First-principles data

* the gas-phase dissociative electron attachment e⁻ + HfCp2Br → HfCpBr⁻ + Cp: PBE0-D3(BJ)//ωB97X-D3(BJ) (remark: not checked against measurements) thermochemical threshold energy at 0 K 3.91 eV
* reaction SiClBrI2(g) + e⁻ → SiClI2⁺(g) + Br⁻(g) + e⁻: PBE0-D3(BJ)//ωB97X-D3(BJ) (remark: not checked against measurements) thermochemical threshold energy at 0 K 7.82 eV
* F-atom loss on electron ionization of gaseous HfF3(NH3) (products: HfF2(NH3)⁺ + F + 2 e⁻): ωB97M-V//ωB97X-D3(BJ) (remark: not checked against measurements) thermochemical threshold energy at 0 K 12.65 eV
* gas-phase dissociative electron attachment e⁻ + SiH3Et → SiH2Et + H⁻: r2SCAN-D4//ωB97X-D3(BJ) (remark: not checked against measurements) thermochemical threshold energy at 0 K 3.06 eV
* the gas-phase dissociative electron attachment e⁻ + Ru(CO)2(PMe3) → Ru(CO)(PMe3)⁻ + CO: r2SCAN-D4//ωB97X-D3(BJ) (remark: not checked against measurements) thermochemical threshold energy at 0 K 1.44 eV
* dissociative electron attachment to gas-phase GeOI yielding GeI⁻ + O: CCSD(T)//ωB97X-D3(BJ) (remark: not checked against measurements) thermochemical threshold energy at 0 K 2.69 eV
* gas-phase dissociative electron attachment e⁻ + TiCl(NMe2)2 → Ti(NMe2)2⁻ + Cl: PBE0-D3(BJ)//ωB97X-D3(BJ) (remark: not checked against measurements) thermochemical threshold energy at 0 K 4.81 eV
* reaction RhOF2(g) + e⁻ → RhF2⁺(g) + O⁻(g) + e⁻: r2SCAN-D4//ωB97X-D3(BJ) (remark: not checked against measurements) thermochemical threshold energy at 0 K 12.80 eV
* the gas-phase dissociative ionization e⁻ + MnCl(CO) → MnCl + CO⁺ + 2 e⁻: B2GP-PLYP-D3(BJ)//ωB97X-D3(BJ) (remark: not checked against measurements; spin-contaminated) thermochemical threshold energy at 0 K 14.32 eV
* gas-phase dissociative electron attachment e⁻ + SiH2(OMe)2 → SiH(OMe)2⁻ + H: CCSD(T)//ωB97X-D3(BJ) (remark: not checked against measurements) thermochemical threshold energy at 0 K 2.76 eV
* the gas-phase ion-pair formation e⁻ + SiCl2(NEtMe) → SiCl(NEtMe)⁺ + Cl⁻ + e⁻: ωB97M-V//ωB97X-D3(BJ) (remark: not checked against measurements) thermochemical threshold energy at 0 K 7.48 eV
* gas-phase dissociative ionization e⁻ + AlCl2(SMe) → AlCl2 + SMe⁺ + 2 e⁻: B2GP-PLYP-D3(BJ)//ωB97X-D3(BJ) (remark: not checked against measurements) thermochemical threshold energy at 0 K 12.88 eV
* gas-phase dissociative electron attachment e⁻ + Ru(iPrCp) → Ru⁻ + iPrCp: PBE0-D3(BJ)//ωB97X-D3(BJ) (remark: not checked against measurements; an atom's spin-orbit lowering may be too small) thermochemical threshold energy at 0 K 2.29 eV
* the gas-phase dissociative electron attachment e⁻ + AuCl(NH3) → AuCl⁻ + NH3: CCSD(T)//ωB97X-D3(BJ) (remark: not checked against measurements) thermochemical threshold energy at 0 K -0.15 eV
* gas-phase dissociative ionization e⁻ + MoO2EtCl → MoO2Et⁺ + Cl + 2 e⁻: r2SCAN-D4//ωB97X-D3(BJ) (remark: not checked against measurements) thermochemical threshold energy at 0 K 12.58 eV
* gas-phase dissociative electron attachment e⁻ + Et2O → CH3CHOCH2CH3⁻ + H, parent molecule: diethyl ether: B2GP-PLYP-D3(BJ)//ωB97X-D3(BJ) (remark: not checked against measurements) thermochemical threshold energy at 0 K 4.22 eV
* reaction SnOI(g) + e⁻ → SnO⁺(g) + I⁻(g) + e⁻: B2GP-PLYP-D3(BJ)//ωB97X-D3(BJ) (remark: not checked against measurements) thermochemical threshold energy at 0 K 7.42 eV
* gas-phase dissociative electron attachment e⁻ + TiCp → Ti⁻ + Cp: B2GP-PLYP-D3(BJ)//ωB97X-D3(BJ) (remark: not checked against measurements; a ground state's spin is unsure) thermochemical threshold energy at 0 K 3.61 eV
* gas-phase ion-pair formation e⁻ + YCl2(SMe) → YCl2⁺ + SMe⁻ + e⁻: B2GP-PLYP-D3(BJ)//ωB97X-D3(BJ) (remark: not checked against measurements) thermochemical threshold energy at 0 K 8.62 eV
* the gas-phase dissociative electron attachment e⁻ + ZnCpCl → ZnCp⁻ + Cl: r2SCAN-D4//ωB97X-D3(BJ) (remark: not checked against measurements) thermochemical threshold energy at 0 K 2.60 eV
* gas-phase ion-pair formation e⁻ + Ge(CH2tBu)Cl3 → Ge(CH2tBu)Cl2⁺ + Cl⁻ + e⁻: B2GP-PLYP-D3(BJ)//ωB97X-D3(BJ) (remark: not checked against measurements) thermochemical threshold energy at 0 K 7.68 eV
* gas-phase ion-pair formation e⁻ + Si(NEt2) → Si⁻ + NEt2⁺ (rearranged) + e⁻: CCSD(T)//ωB97X-D3(BJ) (remark: not checked against measurements) thermochemical threshold energy at 0 K 7.61 eV
* gas-phase dissociative electron attachment e⁻ + Si(allyl)Cl3 → SiCl3 + allyl⁻: r2SCAN-D4//ωB97X-D3(BJ) (remark: not checked against measurements) thermochemical threshold energy at 0 K 2.55 eV
* dissociative electron ionisation of an isolated ZnCl(NH2) molecule into ZnCl⁺, neutral NH2 and 2 outgoing electrons: PBE0-D3(BJ)//ωB97X-D3(BJ) (remark: not checked against measurements) thermochemical threshold energy at 0 K 12.33 eV